Crystal  Symmetry  Case  Method  Net spin on all the Al atoms [electrons]  Net spin on all the N atoms [electrons]  Net spin on all the O atoms [electrons]
α-Al2O3  R-3c  N on O's site next to a vacancy of O, charge 0, spin 1/2, about C1 symmetry  DFT-HSE06  0.67  0.06  0.27